{"formula": "Ta6HfC7", "sg": "Immm", "xc": "r2SCAN+rVV10", "DOS within ~0.4 eV of EF [states/eV per atom]": 0.284}
{"formula": "Pb5S4Se", "sg": "R-3m", "case": "+0.8% uniaxial strain along [1-100]", "xc": "MACE-MPA-0 (machine-learned potential)", "average volume per atom [A^3/atom]": 27.9}
{"formula": "CuRu", "sg": "R-3m, #166", "xc": "PET-OMAD-S (machine-learned potential)", "remark": "without LO-TO splitting", "highest optical phonon frequency at Γ [cm-1]": 258}
{"formula": "Au3In5SbSn3", "sg": "Amm2, #38", "case": "-0.75% biaxial strain in the (001) plane", "xc": "GGA-PBEsol", "cell parameter a [angstrom]": 4.604, "cell length b [angstrom]": 9.692, "cell length c [angstrom]": 13.67, "D_calc [g/cm³]": 8.943, "avg. NN distance rNN [angstrom]": 2.848, "minimum first-shell distance around Sb [angstrom]": 3.055}